Simulation summary

Calculations on MgLa2SiO6 (I4/m) with r2SCAN yield a volume of 11.0 Å³ per atom. Calculations on ordered In0.25Al0.75P0.75Sb0.25 (P3m1, no. 156) with PBEsol yield a transverse acoustic velocity v_T in polycrystalline form of 3.124 km s⁻¹ and a θ_D from elastic constants of 361.2 K. With r2SCAN, we obtain for SnTi2S5Se (P3m1, no. 156) (remark: doubtful: the gap is so narrow that the bands may be crossed or inverted) a calculated E_g of 0.03 eV. Calculations on ordered Cs0.5K0.5NaSe (P4mm, no. 99) with r2SCAN0 yield a calculated direct gap E_g,dir of 3.922 eV. Calculations on Cu4Zn5 (I4/mmm, no. 139) (under 12 GPa pressure) with r2SCAN yield a change in cell volume of -7.475 %. With HISS, we obtain for yttrium monosilicide (YSi) (Cmcm, no. 63) (in the unit cell of LuSi) a wavenumber of the lowest-lying optical phonon at the Brillouin zone centre (negative if imaginary) of 175.3 1/cm. Calculations on Co2SbAsS2 (P21) with rev-vdW-DF2 yield a calculated direct gap E_g,dir of 0.599 eV. With r2SCAN+SOC, we obtain for ordered Ba0.5Ca0.5ZnAg (P-3m1, no. 164) a volume of 25.5 Å³ per atom. With SevenNet-0 (machine-learned potential), we obtain for NaAsCO (R-3, no. 148) a compression modulus of 20 GPa. With PBEsol, we obtain for Ru2N (P6_3/mmc, no. 194) a formation enthalpy of 0.30 eV/atom. With M06-SX, we obtain for AgCNTe (Pnnm, no. 58) a calculated direct gap E_g,dir of 3.013 eV. With PET-OMat-S (machine-learned potential), we obtain for Mg2CdSc6In3 (C2/m) a formation enthalpy of -0.32 eV/atom.